Simulation summary

Formula & Case & Method & Remark & Result \\
\hline
t-phase ZrO₂ (P42/nmc) with 9.38% Zn (cation-site basis) and 4.69% compensating O vacancies (O-site basis) & relaxed lattice parameters and positions (zero stress), one Zr₂₉Zn₃O₆₁ SQS, no configurational averaging & r2SCAN+rVV10 & the tetragonal cell is distorted, and is tetragonal only on average & mean net Bader charge of Zn 1.36 e; mean net Bader charge of Zr 2.69 e; mean net Bader charge of O -1.34 e \\
Cd-substituted ZnO in the rocksalt structure (Cd cation-site fraction 8.33%) & relaxed lattice parameters and positions (zero stress), one Zn₄₄Cd₄O₄₈ SQS, no configurational averaging & r2SCAN+rVV10 & - & mean net Bader charge of Zn 1.33 e; mean net Bader charge of Cd 1.27 e; mean net Bader charge of O -1.33 e \\